With WC, we obtain for Nb2CrRuN2 (P4mm) a DOS within ~0.2 eV of E_F of 0.762 states/eV per atom.
With hybrid DFT (HSE06), we obtain for PtZn3(100) (Pmmn) (6.5-Å-thick slab) a DOS within ~0.2 eV of E_F of 0.298 states/eV per atom.
With HISS+SOC, we obtain for MgY2Ga2(100) (P4/mbm) (11.0-Å-thick slab) a DOS within ~0.2 eV of E_F of 0.527 states/eV per atom.
With r2SCAN+SOC, we obtain for WMo10(100) (C2/m) (14.3-Å-thick slab) a DOS within ~0.2 eV of E_F of 0.684 states/eV per atom.
Calculations on molybdenum hemicarbide(10-10) (P-31m) (13.5-Å-thick slab) with DFT (r2SCAN) yield a DOS within ~0.2 eV of E_F of 0.691 states/eV per atom.
Calculations on the (110) surface of Ti5Pd3 (P4/mmm) (8.2 Å film) with DFT (r2SCAN) yield a DOS within ~0.2 eV of E_F of 1.093 states/eV per atom.
With TM, we obtain for HgSbAs(11-20) (R3m) (3.9-Å-thick slab) a DOS within ~0.2 eV of E_F of 0.342 states/eV per atom.
With HISS, we obtain for CeIr2Sn2 (P4/nmm) a DOS within ~0.2 eV of E_F of 0.405 states/eV per atom, a spin polarization near E_F of -1.55 % and a maximum local spin moment of 1.011 Bohr magnetons.
With DFT (r2SCAN), we obtain for TaCoNi(100) (I4mm) (6.2-Å-thick slab) a DOS within ~0.2 eV of E_F of 0.660 states/eV per atom, a spin polarization near E_F of 24.56 % and a maximum local spin moment of 1.413 Bohr magnetons.
With r2SCAN+rVV10, we obtain for Fe4Ni(10-11) (R-3m) (8.4-Å-thick slab) a DOS within ~0.2 eV of E_F of 0.861 states/eV per atom, a spin polarization near E_F of -67.29 % and a maximum local spin moment of 3.111 Bohr magnetons.
With DFT (r2SCAN), we obtain for TiPdZnAl (F-43m) a DOS within ~0.2 eV of E_F of 0.468 states/eV per atom and an average v_F of 4.325 10⁵ m/s.
With DFT (r2SCAN), we obtain for the (110) facet of gadolinium chromate(V) (I4_1/amd) (10.1-Å-thick slab) (remark: doubtful: the average over energy may be far from the value at the Fermi level itself, and can even change the other way) a DOS within ~0.2 eV of E_F of 0.434 states/eV per atom.
Calculations on Nb2W3Mo6(110) (C2/m) (8.8-Å-thick slab) with DFT (r2SCAN) yield a DOS within ~0.2 eV of E_F of 0.776 states/eV per atom.
Calculations on Rh3Co4(11-20) (R-3m) (3.9-Å-thick slab) with DFT (r2SCAN) yield a DOS within ~0.2 eV of E_F of 0.960 states/eV per atom, a spin polarization near E_F of -53.43 % and a maximum local spin moment of 2.245 Bohr magnetons.
With DFT (r2SCAN), we obtain for Ba3Sr3Ca(0001) (P6_3/m) (10.3-Å-thick slab) a DOS within ~0.2 eV of E_F of 1.639 states/eV per atom.
Calculations on Pd7SnP2 (Fmmm) with BEEF-vdW yield a DOS within ~0.2 eV of E_F of 0.466 states/eV per atom.
Calculations on Ti5Mo(001) (P-1) (13.2-Å-thick slab) with optPBE-vdW yield a DOS within ~0.2 eV of E_F of 1.560 states/eV per atom.
Calculations on PtSbSe(110) (Pmn2_1) (9.6-Å-thick slab) with optB88-vdW yield a DOS within ~0.2 eV of E_F of 0.419 states/eV per atom.
With DFT (PBEsol), we obtain for Sc5ZrAu4 (P4/mmm) a DOS within ~0.2 eV of E_F of 0.903 states/eV per atom, a G_VRH of 42.91 GPa, a Young's modulus (Voigt–Reuss–Hill average) of 113.0 GPa, an elastic stiffness constant C11 of 149.3 GPa, an elastic stiffness constant C12 of 78.20 GPa and an elastic stiffness constant C13 of 84.08 GPa.
Calculations on lanthanum titanium trioxide(001) (C2/m) (17.5-Å-thick slab) with AM05 yield a DOS within ~0.2 eV of E_F of 0.349 states/eV per atom.
With optB88-vdW, we obtain for eta-AuSn4(001) (Ccce) (6.5-Å-thick slab) (remark: doubtful) a DOS within ~0.2 eV of E_F of 0.579 states/eV per atom.
With r2SCAN+rVV10, we obtain for Ni4Si (I4/m) a DOS within ~0.2 eV of E_F of 1.089 states/eV per atom.
Calculations on PtIn2(311) (Fm-3m) (5.8-Å-thick slab) with r2SCAN+SOC yield a DOS within ~0.2 eV of E_F of 0.619 states/eV per atom.
With HISS, we obtain for NiAu5In4 (C2/m) a DOS within ~0.2 eV of E_F of 0.342 states/eV per atom.
With DFT (r2SCAN), we obtain for IrCo2NiGa4(10-10) (R-3m) (3.6-Å-thick slab) a DOS within ~0.2 eV of E_F of 0.517 states/eV per atom, a spin polarization near E_F of -3.70 % and a maximum local spin moment of 1.904 Bohr magnetons.
With vdW-DF3-opt1, we obtain for TaZn3(0001) (P6_3/mmc) (15.5-Å-thick slab) a DOS within ~0.2 eV of E_F of 0.583 states/eV per atom.
With DFT (r2SCAN), we obtain for Ba2Rh(11-20) (P-3m1) (8.8-Å-thick slab) (remark: doubtful) a DOS within ~0.2 eV of E_F of 0.880 states/eV per atom.
Calculations on Sr2CuGa (R3m) with DFT (r2SCAN) yield a DOS within ~0.2 eV of E_F of 0.747 states/eV per atom and an average v_F of 3.356 10⁵ m/s.
With r2SCAN+SOC, we obtain for LaGa2Al4 (Cmmm) a DOS within ~0.2 eV of E_F of 0.502 states/eV per atom.
Calculations on CoPt4Ni(110) (P4/mmm) (5.7-Å-thick slab) with DFT (PBEsol) yield a DOS within ~0.2 eV of E_F of 1.581 states/eV per atom, a spin polarization near E_F of -28.05 % and a maximum local spin moment of 2.087 Bohr magnetons.
Calculations on the (100) surface of BaScSn (P4/nmm) (12.4 Å film) with r2SCAN+rVV10 yield a DOS within ~0.2 eV of E_F of 1.256 states/eV per atom.
With hybrid DFT (HSE06), we obtain for a (110) film of TiPt2Al (about 8 Å thick, with In for the outermost Al) a DOS within ~0.2 eV of E_F of 0.393 states/eV per atom, a spin polarization near E_F of -2.41 % and a maximum local spin moment of 0.809 Bohr magnetons.